With r2SCAN meta-GGA, we obtain for Mg4ScY in Immm a principal component of the electric field gradient at the yttrium site of -2.87 ×10²¹ V/m², a (V_xx − V_yy)/V_zz at the Y site of 0.06, a principal component of the electric field gradient at the scandium site of -2.13 ×10²¹ V/m², a (V_xx − V_yy)/V_zz at the Sc site of 0.02, a magnitude of C_Q(Sc) of 11.3 MHz and a frequency of the uppermost Sc NQR line of 2.43 MHz. With r2SCAN+rVV10, we obtain for Ge2La2Te in R-3m a principal component of the electric field gradient at the lanthanum site of -1.41 ×10²¹ V/m², a (V_xx − V_yy)/V_zz at the La site of 0.05, a magnitude of C_Q(La) of 7.02 MHz, a frequency of the uppermost La NQR line of 1.50 MHz, a principal component of the electric field gradient at the germanium site of -11.2 ×10²¹ V/m² and a (V_xx − V_yy)/V_zz at the Ge site of 0.01. Calculations on Br8Pb3Rb2 in C2/m with r2SCAN+rVV10 yield a principal component of the electric field gradient at the rubidium site of -2.01 ×10²¹ V/m², a (V_xx − V_yy)/V_zz at the Rb site of 0.15, a magnitude of C_Q(Rb) of 6.49 MHz and a frequency of the uppermost Rb NQR line of 3.26 MHz. Calculations on RbCu2NiCl8 in P-3 with r2SCAN+U+rVV10 yield a principal component of the electric field gradient at the rubidium site of -0.32 ×10²¹ V/m², a (V_xx − V_yy)/V_zz at the Rb site of 0.00, a magnitude of C_Q(Rb) of 1.03 MHz, a frequency of the uppermost Rb NQR line of 0.515 MHz, a principal component of the electric field gradient at the copper site of 20.1 ×10²¹ V/m² and a (V_xx − V_yy)/V_zz at the Cu site of 0.00. Calculations on CrKP2S5Se2 in C2 with r2SCAN+rVV10 yield a principal component of the electric field gradient at the potassium site of 1.41 ×10²¹ V/m², a (V_xx − V_yy)/V_zz at the K site of 0.96, a magnitude of C_Q(K) of 2.06 MHz, a frequency of the uppermost K NQR line of 1.18 MHz, a principal component of the electric field gradient at the chromium site of -1.18 ×10²¹ V/m² and a (V_xx − V_yy)/V_zz at the Cr site of 0.09. Calculations on Ca3CuPd3 in Cmcm with r2SCAN meta-GGA yield a principal component of the electric field gradient at the copper site of 4.96 ×10²¹ V/m², a (V_xx − V_yy)/V_zz at the Cu site of 0.63, a magnitude of C_Q(Cu) of 26.4 MHz and a frequency of the uppermost Cu NQR line of 14.0 MHz. With r2SCAN meta-GGA, we obtain for Fe3Sc2Si in P63/mmc a principal component of the electric field gradient at the silicon site of -2.14 ×10²¹ V/m² and a (V_xx − V_yy)/V_zz at the Si site of 0.00. Calculations on Fe3GaLa3 in Cmcm with r2SCAN meta-GGA yield a principal component of the electric field gradient at the gallium site of 5.39 ×10²¹ V/m², a (V_xx − V_yy)/V_zz at the Ga site of 0.53, a magnitude of C_Q(Ga) of 22.3 MHz and a frequency of the uppermost Ga NQR line of 11.7 MHz.